Computed values

When LiGeTaO5 (space group C2/c, #15) is calculated with HSE06, the formation energy per atom is -2.4 eV per atom.

We ran r2SCANh on Ga24TiGe5O48 (space group P2/m) and found that its formation energy per atom is -2.1 eV per atom.

We ran r2SCAN on K2ZrGe2O7 (space group C2/c) and found that its formation energy per atom is -2.4 eV per atom.

When Ba2PbB6O12 (space group R-3, #148) is calculated with r2SCAN, the formation energy per atom is -2.7 eV per atom.

When Sc15GaTa16O64 (space group C2, #5) is calculated with r2SCAN, the formation energy per atom is -3.4 eV per atom.

When Li9CaMg3 (space group C2/m) is calculated with r2SCAN, the formation energy per atom is 0.0 eV per atom.

When KIn2Sb2 (space group P6_3/mmc, #194) is calculated with r2SCAN+rVV10, the formation energy per atom is -0.3 eV per atom.

When Fe3Pt4Al (space group Pmmm) is calculated with r2SCAN, the formation energy per atom is -0.5 eV per atom.

When Ag16Ga8B8OS31 (space group P1, #1) is calculated with r2SCANh, the formation energy per atom is -0.5 eV per atom.

When Hf4O (space group P-43m, #215) (spin-restricted) is calculated with r2SCAN, the formation energy per atom is -1.0 eV per atom.

When Cs2HfS3 (space group Cmcm, #63) is calculated with r2SCAN, the formation energy per atom is -1.8 eV per atom.

When La3Pd4Si4 (space group Immm, #71) is calculated with r2SCAN, the formation energy per atom is -1.0 eV per atom.

When Bi2GeO5 (space group Cmc2_1, #36) is calculated with r2SCAN, the formation energy per atom is -1.5 eV per atom.

We ran r2SCAN on Zr2CSe MAX phase (space group P6_3/mmc, #194) and found that its formation energy per atom is -1.4 eV per atom.

When La2Pt7In12 (space group P-6, #174) is calculated with r2SCAN, the formation energy per atom is -0.7 eV per atom.

When Sr2Mg2P3 (space group C2/m, #12) is calculated with r2SCAN+rVV10, the formation energy per atom is -1.2 eV per atom.

When Cu16In7SbO32 (space group C2, #5) is calculated with r2SCAN, the formation energy per atom is -1.1 eV per atom.

We ran r2SCAN on Y4Sn2C (space group I4/mmm) and found that its formation energy per atom is -0.8 eV per atom.

We ran r2SCAN on ScHf3N4 (space group Pm-3m, #221) and found that its formation energy per atom is -2.0 eV per atom.

When TiIrZn2 (space group Fm-3m, #225) is calculated with r2SCAN, the formation energy per atom is -0.4 eV per atom.

When Ag4Ir3Nb(SO4)8 (space group C2/m) is calculated with r2SCANh, the formation energy per atom is -1.2 eV per atom.

We ran HSEsol on NiIr7N16 (space group P1, #1) and found that its formation energy per atom is 0.2 eV per atom.

When Sc6Fe2In (space group Immm, #71) is calculated with r2SCAN, the formation energy per atom is -0.2 eV per atom.

When Rb2NaCeBr6 (space group Fm-3m) is calculated with r2SCAN+rVV10, the formation energy per atom is -2.0 eV per atom.

When Ca7Ga3N2 (space group Cmmm) is calculated with PBEsol, the formation energy per atom is -0.7 eV per atom.

We ran r2SCAN on Ca2In (space group Pnma, #62) and found that its formation energy per atom is -0.5 eV per atom.

We ran r2SCAN on Ca5Au2 (space group C2/c, #15) and found that its formation energy per atom is -0.6 eV per atom.

When Ga2Ge2O7 (space group P2_1/c, #14) is calculated with r2SCAN+rVV10, the formation energy per atom is -1.9 eV per atom.

We ran r2SCAN on Ni3Ir2 (space group R-3m, #166) (spin-restricted) and found that its formation energy per atom is 0.1 eV per atom.

We ran r2SCAN on TiNb7 (space group I4/mmm) and found that its formation energy per atom is 0.0 eV per atom.

When Ca2Zn2As3 (space group C2/m, #12) is calculated with r2SCAN, the formation energy per atom is -0.9 eV per atom.

When niobium monophosphide (space group I4_1md, #109) is calculated with PBEsol, the formation energy per atom is -1.1 eV per atom.